Calculations on an ordered monolayer of the alkene C8H3F5 (Si-H* + R-CH=CH2 → Si-CH2CH2R*, R = pentafluorophenyl) on H–Si(111) (one H on each surface Si) with optB88-vdW on rev-vdW-DF2 geometries (remark: this kind of calculation missed its lab check) yield a most stable coverage by energy per molecule (among 2.61, 3.13 and 3.91) of 3.91 molecules/nm².